Simulation summary

According to DFT-HSE06, inverse spinel Mg2SnO4 (Imma) has a lattice contribution to the thermal conductivity at 300 K, maximum over all directions (Boltzmann transport, HSE06) of 28.16 W/mK.
At the DFT-HSE06 level, double perovskite LiLa2TaO6 shows a lattice contribution to the thermal conductivity at 300 K, maximum over all directions (Boltzmann transport, HSE06) of 1.98 W/mK.
According to DFT-HSE06, cubic Zn4OSe3 (#215) has a lattice contribution to the thermal conductivity at 300 K, maximum over all directions (Boltzmann transport, HSE06) of 8.09 W/mK.
According to DFT-HSE06, α-AgGaO2 (R-3m) (temperature: 300) has a lattice contribution to the thermal conductivity at 300 K, maximum over all directions (Boltzmann transport, HSE06) of 28.98 W/mK, an average lattice thermal conductivity without isotope scattering at 300 K from the Boltzmann transport equation using HSE06 of 22.72 W/mK, a 4-phonon scattering normalised by total scattering for heat-transporting modes at 300 K (phonon Boltzmann equation, HSE06 hybrid DFT) of 13.3 %, a phonon MFP at 50% of cumulative κL at 300 K from the HSE06 Boltzmann transport equation of 46.4 nm, a κ_lat (a axis, 300 K, HSE06 BTE) of 19.16 W/mK and a b-axis lattice thermal conductivity at 300 K (HSE06, phonon BTE) of 19.16 W/mK.
At the DFT-HSE06 level, Ga2SiSe (I-42d) (temperature: 300) shows a lattice contribution to the thermal conductivity at 300 K, maximum over all directions (Boltzmann transport, HSE06) of 10.92 W/mK, an average lattice thermal conductivity without isotope scattering at 300 K from the Boltzmann transport equation using HSE06 of 10.83 W/mK, a 4-phonon scattering normalised by total scattering for heat-transporting modes at 300 K (phonon Boltzmann equation, HSE06 hybrid DFT) of 9.1 %, a phonon MFP at 50% of cumulative κL at 300 K from the HSE06 Boltzmann transport equation of 113.9 nm, a κ_lat (a axis, 300 K, HSE06 BTE) of 10.92 W/mK and a b-axis lattice thermal conductivity at 300 K (HSE06, phonon BTE) of 10.92 W/mK.
According to DFT-HSE06, monoclinic CaTe3O8 (#15) has a lattice contribution to the thermal conductivity at 300 K, maximum over all directions (Boltzmann transport, HSE06) of 6.02 W/mK.
According to DFT-HSE06, rhombohedral SrSnO3 (#148) has a lattice contribution to the thermal conductivity at 300 K, maximum over all directions (Boltzmann transport, HSE06) of 8.23 W/mK.
At the DFT-HSE06 level, triclinic Mg4TiN4 (#2) shows a lattice contribution to the thermal conductivity at 300 K, maximum over all directions (Boltzmann transport, HSE06) of 14.50 W/mK and a κL enhancement of the isotopically pure crystal over natural abundance at 300 K in HSE06 of 2.28 %.
According to DFT-HSE06, InAlSb2 (P-4m2) has a lattice contribution to the thermal conductivity at 300 K, maximum over all directions (Boltzmann transport, HSE06) of 19.59 W/mK.
At the DFT-HSE06 level, ZnBeSe2 (I-42d) shows a lattice contribution to the thermal conductivity at 300 K, maximum over all directions (Boltzmann transport, HSE06) of 18.15 W/mK.
At the DFT-HSE06 level, monoclinic ZrSi2O6 (#15) (temperature: 300) shows a lattice contribution to the thermal conductivity at 300 K, maximum over all directions (Boltzmann transport, HSE06) of 4.19 W/mK, an average lattice thermal conductivity without isotope scattering at 300 K from the Boltzmann transport equation using HSE06 of 3.32 W/mK, a 4-phonon scattering normalised by total scattering for heat-transporting modes at 300 K (phonon Boltzmann equation, HSE06 hybrid DFT) of 22.8 %, a phonon MFP at 50% of cumulative κL at 300 K from the HSE06 Boltzmann transport equation of 35.9 nm, a κ_lat (a axis, 300 K, HSE06 BTE) of 2.54 W/mK and a b-axis lattice thermal conductivity at 300 K (HSE06, phonon BTE) of 4.19 W/mK.
At the DFT-HSE06 level, Cd2P3Cl (C2/c) shows a lattice contribution to the thermal conductivity at 300 K, maximum over all directions (Boltzmann transport, HSE06) of 3.09 W/mK.
At the DFT-HSE06 level, chalcopyrite AgAlS2 (temperature: 300) shows a lattice contribution to the thermal conductivity at 300 K, maximum over all directions (Boltzmann transport, HSE06) of 1.50 W/mK, an average lattice thermal conductivity without isotope scattering at 300 K from the Boltzmann transport equation using HSE06 of 1.46 W/mK, a 4-phonon scattering normalised by total scattering for heat-transporting modes at 300 K (phonon Boltzmann equation, HSE06 hybrid DFT) of 27.9 %, a phonon MFP at 50% of cumulative κL at 300 K from the HSE06 Boltzmann transport equation of 26.9 nm, a κ_lat (a axis, 300 K, HSE06 BTE) of 1.50 W/mK and a b-axis lattice thermal conductivity at 300 K (HSE06, phonon BTE) of 1.50 W/mK.
According to DFT-HSE06, Cd2SnO4 (Pbam) has a lattice contribution to the thermal conductivity at 300 K, maximum over all directions (Boltzmann transport, HSE06) of 8.07 W/mK.
At the DFT-HSE06 level, rhombohedral HoBiS3 (#161) shows a lattice contribution to the thermal conductivity at 300 K, maximum over all directions (Boltzmann transport, HSE06) of 1.67 W/mK.
At the DFT-HSE06 level, trigonal SrCa2O3 (#164) shows a lattice contribution to the thermal conductivity at 300 K, maximum over all directions (Boltzmann transport, HSE06) of 9.17 W/mK.